Computed values

free-standing (112) slab of tetragonal (P42/nmc) HfO₂ with 8 cation layers, indexed using lattice constants 3.6 × 3.6 × 5.2 Å, double-sided O adsorption as peroxo species, +3 O per face per lateral cell of 36 Å²; r2SCAN+rVV10 (remark: not checked against measurements; it may have no barrier to the lower form; only metastable); spacing between cation layers 1 and 2 (counted from the surface, mean of both faces) 1.749 Å; spacing between cation layers 2 and 3 (counted from the surface, mean of both faces) 1.828 Å; spacing between cation layers 3 and 4 (counted from the surface, mean of both faces) 1.847 Å; spacing between cation layers 4 and 5 (counted from the surface, mean of both faces) 1.750 Å